| formula | symmetry | case | experimental value | theory | theoretical widest gap near the Fermi level [eV] | theoretical gap between filled and empty levels [eV] |
|---|---|---|---|---|---|---|
| bismuth oxysulfide | Fmmm | neutral S vacancy defect, 25-atom supercell | - | DFT-HSE06 | 1.319 | 0.000 |
| Ba1 I1 O2 Sc1 | Cmcm | - | - | r2SCAN+rVV10 | 3.490 | 3.490 |
| Br1 Li1 O4 | - | two-dimensional structure | - | DFT-HSE06 | 5.502 | 5.502 |
| lanthanum yttrium oxide | P3m1 | (0001) biaxial strain, ε_∥ = +2% | - | vdW-DF-cx | 3.896 | 3.896 |
| magnesium cadmium zinc oxide Mg2CdZn3O6 | P3m1 | - | - | DFT-PBE | 0.644 | 0.644 |
| Sb3 Sc1 Se2 Te4 | - | two-dimensional structure | - | DFT-HSE06 | 1.232 | 1.232 |
| ordered Ga0.75Al0.25As | I222 | neutral Al vacancy defect, +0.5% biaxial strain in the (100) plane, 32-atom supercell | Ga0.75Al0.25As (alloy, F-43m): band gap = 1.81 eV (film, 300 K, direct, reflectivity) | DFT-PBEsol | 0.514 | 0.000 |
| theta-aluminum oxide | - | neutral O vacancy defect (site 2 of 3), 30-atom supercell | undoped Al2O3 (θ, C2/m): band gap = 7.4 eV | HSE06+D3(BJ)-ATM | 4.654 | 4.654 |